Simulation summary

With r2SCAN+rVV10, we obtain for the etch step Br2(g) → 2 Br (each on 1 Si), with the surface's Si-Si and Si-Si and Si-Si parted, and Si-Si formed (Br2 breaking its Br-Br bond) on Si(111)-(2×2) in the adatom/rest-atom reconstruction, adsorbate-free (1.54 nm² supercell) a zero-point correction to the reaction energy (from the separated reactants to the product) of 0.02 eV.
With PBEsol ΔSCF on r2SCAN geometries, we obtain for a S atom occupying an O lattice site next to a W atom occupying a Hf lattice site in m-HfO2 (charge +2, on the O site with 3 Hf at 2.04 to 2.14 Å, atom: W with 6 O at 1.87 to 2.17 Å and 1 S at 2.28 Å, part of the defect) (remark: such values missed their lab check, which had only other elements) a core-level W 4f binding-energy shift (relative to W on Hf's site at charge +2) of -0.53 eV.
With rev-vdW-DF2, we obtain for In_5 cluster supported on a MoTe2 monolayer (most stable structure located, not reacted with the substrate) (remark: the same calculation in r2SCAN+rVV10 missed its lab check) a binding energy per atom against isolated adatoms (positive if bound) of 0.52 eV, an energy to detach one atom as an isolated adatom of 0.54 eV, a binding energy per atom against free atoms (positive if bound) of 1.70 eV and an energy to split into adsorbed clusters of 3 and 2 atoms of 1.33 eV.
Calculations on the reaction Cr(CO)6 → Cr(CO)5* + CO (neutral ligand's displacement) on low-cristobalite SiO2(101) with 4.9 single silanol groups per square nanometre (1.63 nm² supercell) with transition-state theory on r2SCAN+rVV10 (remark: not checked against measurements) yield a log10 of the rate constant of crossing the barrier in s⁻¹ (from the adsorbed state, 300 °C) of -0.7 and a log10 of the rate constant of crossing the barrier in s⁻¹ (from the adsorbed state, 400 °C) of 1.5.